BaSrCu4B4O12 (I422) was studied in MACE-MPA-0 (machine-learned potential) (remark: not the ground state), where its volume equals 14 Å^3/atom.
Within MACE-MPA-0+D3(BJ) (machine-learned potential), a N atom occupying an O lattice site (site 1 of 8) in ZrTi3O8 (Cm, No. 8) (1 in 24) is found to have a ΔE_sub of 3.8 eV.
Within MACE-MPA-0 (machine-learned potential), In5P4As (I-4m2) is found to have a formation energy from the elements of -0.2 eV atom⁻¹.
Within HSE, SnSi4C5 (P3m1, No. 156) is found to have a calculated maximum bandgap in the neighbourhood of the Fermi energy of 1.807 eV and a calculated energy of the lowest unoccupied state relative to the highest occupied state of 1.807 eV.
Within LDA, Se substituting for Te in TaTe2 (P63/mmc) (1 in 16) (remark: doubtful: it includes the strain energy of another functional's geometry) is found to have a ΔE_sub of -0.8 eV.
A neutral Pd-on-Si antisite (next to 2 Ni, 1 Pd, 3 Si and 4 Ti) in Ti2PdNiSi4 (Pm) (32-atom cell, from the pure elements) was studied in r²SCAN (remark: doubtful: it includes the strain energy of another functional's geometry), where its energy of formation equals 0.1 eV.
Within HSE06@PBE, HfGeSi4N8 (Pm, No. 6) is found to have a calculated bandgap of 4.1 eV.
Within r²SCAN+rVV10, a sheet of NbMoSe4 (Cm) (1 layer) is found to have a workfunction of 5.7 eV.